Simulation summary

(010) monoclinic Rh1 Si2 Y2 surface in C2/m, No. 12, slab thickness = 8.3 Å by PET-MAD-S 1.6 (machine-learned potential) => surface energy per unit area 1.78 J/m2
monoclinic Au1 Ni1 Sn6 in C2/m, No. 12, Pb replacing Sn (Pb_Sn) (site 3 of 4), substitution level 1/24 by r2SCAN+rVV10+SOC (remark: doubtful) => density of electronic states g(E) within roughly 0.4 eV on either side of the Fermi level 0.446 states/eV per atom
BaAg in Pnma, (010) surface, 9.7 Å film by SOGGA (remark: doubtful: it includes the strain energy of another functional's geometry) => surface energy per unit area 0.55 J/m2
trigonal Cd3 Hg2 S6 Zn1 in P3m1, No. 156, P replacing S (P_S) (next to 4 Cd), substitution level 1/18 by DD-r2SCANH => calculated ε(lowest unoccupied) − ε(highest occupied) 0.000 eV
Cs2NaCoF6 in R-3m by r2SCAN0 (remark: doubtful) => calculated largest spacing between adjacent energy levels near the Fermi level 5.274 eV
tetragonal Ag2 Cu1 P1 Te4 in I-4, No. 82, Cd replacing Ag (Cd_Ag) (site 2 of 2), substitution level 1/8 by PET-OMat-S (machine-learned potential) => substitution energy E_sub -0.34 eV
tetragonal Cs2 F4 V1 in I4/mmm, No. 139 by r2SCAN+D3(BJ)-ATM (remark: not the ground state) => highest spin magnetic moment among all atomic sites 2.426 Bohr magnetons
HfMoFe4 in F-43m, Sc substituting for Hf, 1 in 4 by PBEsol+DMFT => largest long-lived d-shell local moment in the paramagnetic state 0.995 Bohr magnetons, largest instantaneous d-shell magnetic moment 2.066 Bohr magnetons
tetragonal Co3 Fe4 Pd1 in I4/mmm, No. 139, Ru replacing Co (Ru_Co) (next to 4 Co and 8 Fe), substitution level 1/12 by r²SCAN => substitution energy E_sub 0.45 eV
tetragonal ordered In0.5Ga0.375Al0.125Se in P-42m, No. 111, neutral Al-on-In antisite (Al_In), cell size N_atoms = 32 by r²SCAN => average outward movement of the atoms coordinating the defect site -0.165 Å, maximum host-atom displacement 0.203 Å
rhombohedral Au1 Pd3 Sb8 in R-3, No. 148 by TASK => density of electronic states g(E) within roughly 0.4 eV on either side of the Fermi level 0.303 states/eV per atom
rutile VO2 in P42/mnm, (101) surface, 9.5 Å film by HSE03 => IP 5.68 eV